Crystal & Space group & Theory & Optical dielectric constant & Real part of the refractive index & Birefringence δ & Reflectivity below the band gap & α_el [Å³ per formula unit] \\
\hline
Ca5Nb4O15 & P-3m1 & HSE06 hybrid DFT & 4.33 & 2.08 & 0.102 & 0.123 & 38.2 \\
MoInMgF6 & P-31c, #163 & HSE06 hybrid DFT & 2.46 & 1.57 & 0.004 & 0.049 & 11.9 \\
Mg3Si9B36C & R3m & HSE06 hybrid DFT & 8.54 & 2.92 & 0.072 & 0.240 & 82.1 \\
GdP5 & P21/m, #11 & HSE06 hybrid DFT & 10.4 & 3.23 & 0.186 & 0.278 & 22.5 \\